r²SCAN+SOC gives Ba3In2Ge4 (space group C2/m, #12) a DOS within ~0.2 eV of E_F of 0.099 states/eV per atom.
DFT (PBEsol) gives Ti6SnSb2 (10-10) (space group P-62m, #189) (18.6 Å slab) a DOS within ~0.2 eV of E_F of 1.027 states/eV per atom.
HISS gives Sc2Co3Si (10-10) (space group P6_3/mmc, #194) (8.6 Å slab) a DOS within ~0.2 eV of E_F of 0.236 states/eV per atom, a spin polarisation in the vicinity of the Fermi level of 43.90 % and a maximum local spin moment of 1.841 Bohr magnetons.
HISS predicts that ZrCuGe (001) (space group Pnma, #62) (11.0 Å slab) has a DOS within ~0.2 eV of E_F of 0.385 states/eV per atom.